First-principles data

At the ωB97M-V//PBE0-D3(BJ) level, the gas-phase reaction SiH3(OEt) → SiH2(OEt) + H shows a bond dissociation enthalpy at 298 K of 389.0 kJ mol⁻¹, a Gibbs energy change on reaction at 298 K and 1 bar of 352 kJ mol⁻¹, a Gibbs energy change on reaction at 500 K and 1 bar of 327 kJ mol⁻¹ and a Gibbs energy change on reaction at 700 K and 1 bar of 300 kJ mol⁻¹. At the ωB97X-D3(BJ) level, gaseous SnCl4(PMe3)⁻ (doublet, anion of: tetrachloro(trimethylphosphine)tin) shows a PMe3 Hirshfeld spin population of 0.01. According to PBEsol on rescaled r2SCAN geometries (VASP), P on Si's site at the quadruple Shockley stacking fault (4,4) on (0001) in SiC (P63mc) (4H polytype, Zhdanov numbers counted towards the Si face, charge +1, relative to its cubic site in the bulk on the polar fault's lower-energy side) (remark: not checked against measurements; uncertain by about 0.01 eV from the potential step across the fault) has a site energy at 0.9 Å from the fault center toward the anion face (hexagonal stacking) of 0.171 eV, an E_site at d = 1.6 Å from the fault center (cation-face side, cubic layer) of 0.122 eV and an E_site (cubic stacking, 3.5 Å from the fault midplane toward the anion face) of 0.098 eV. At the DD-PBE0 on r2SCAN geometries level, Zn interstitial in hydrogenated amorphous silicon nitride (a-SiN:H, 20 at.% H) (q = 0, ensemble mean over amorphous models, lowest-energy site in each) (remark: not checked against measurements; the glass is a bond-switching model; the guest binds to a flaw of the glass in some cells) shows an E_sol vs. isolated Zn atom of -0.23 eV. At the PBEsol on r2SCAN+rVV10 geometries level, an O vacancy at the 180° domain boundary on the (010) plane in polar Pca2₁ ZrO2 (no sign change of the tetragonal X2⁻ mode, polar layers in register, net charge 0, defect at fractional position (0.25, 0.75, 0.25) of the nonpolar parent, O site with CN = 3, wall area 54 Å² per defect) (remark: not checked against measurements) shows an Eb to the domain wall (positive if attractive) of 0.117 eV and an energy difference between the two domains (absolute value) of 0.000 eV. According to RPBE ΔSCF on r2SCAN+rVV10 geometries, a C atom (in CH3; bonded to 3 H, and to 3 Cu of the surface) of reacted (3-dimethylaminopropyl)dimethylindium (split into C6H15InN (on Cu) and CH3 (on Cu)) on Cu(111) (clean surface) (surface coverage 1.14 nm⁻²) (remark: its lab check passed, but had no case like this; other products may be lower) has a C 1s core-electron binding energy (CEBE) from EF on a scale anchored to one measured line of 283.81 eV. At the DD-PBE0 on HSE06 geometries level, an Y-site vacancy in C-type yttrium sesquioxide (q = +2, S = 3/2, 6-fold coordinated Y site with a mean O–Y distance of 2.28 Å, approximate C2 symmetry) (remark: the state is in doubt; the ground state is unsure) shows a combined contribution of all oxygen atoms to the net spin magnetisation of 3.03 electrons and a combined contribution of all yttrium atoms to the net spin magnetisation of -0.03 electrons. According to r2SCAN ΔSCF on r2SCAN+rVV10 geometries, an F atom (bonded to W, and to Hf of the surface; one of 3 alike) of intact adsorbed WF6 on hydroxylated monoclinic HfO2(-111), with 2.3 terminal OH and 2.3 bridging OH per nm² (coverage 0.76 per nm²) (remark: its lab check passed, but had no case like this) has a BE(F 1s) relative to E_vac of the surface prior to adsorption (single-line experimental calibration) of 690.08 eV. At the ωB97M-V without VV10//ωB97X-D3(BJ) level, gaseous SnF4(py) (name: tetrafluoro(pyridine)tin) (remark: not checked against measurements) shows a mean static electronic polarisability of 14.4 Å³. According to CCSD(T)//ωB97X-D3(BJ), the Mg(SiH3)⁺ + SiH3⁻ channel in the electron-impact ion-pair dissociation of gas-phase Mg(SiH3)2 (remark: not checked against measurements) has a thermochemical onset at 0 K of 7.62 eV. According to LAK on r2SCAN geometries, an In atom (neighbours O at 2.08, 2.09, 2.09 and 2.11 Å; nearest metal Zn at 2.99 Å; 2.49 Å from the defect) at an O vacancy (charge +1; the missing O was bonded to 1 In and 4 Zn; nearest metals Zn at 2.0 Å, Zn at 2.0 Å, Zn at 2.0 Å, In at 2.5 Å and Zn at 2.7 Å) in amorphous ternary oxide containing indium and zinc in a mole ratio of 1 to 5 (remark: not checked against measurements; a learned potential made the glass; it may ionize in a larger cell; the isotropic part lacks core polarization; this form is never the stable one in HSE06) has an A_iso(¹¹⁵In) of 65.0 MHz, a principal hyperfine parameter Aii of ¹¹⁵In (smallest in magnitude) of 59.0 MHz, a ¹¹⁵In hyperfine interaction along the principal axis of second-strongest coupling of 60.0 MHz and a ¹¹⁵In HFCC (largest-magnitude principal component) of 77.0 MHz. According to PBEsol on rescaled RPBE geometries, vacancy-trapped helium in Ni (nickel) (Fm-3m) (ferromagnetic, He next to 12 Ni, including the vacancy's formation, He taken from He gas) (remark: not checked against measurements) has an E_sol (no ZPE) of 3.47 eV and a ZPE-corrected solution energy (ZPE from RPBE) of 3.55 eV.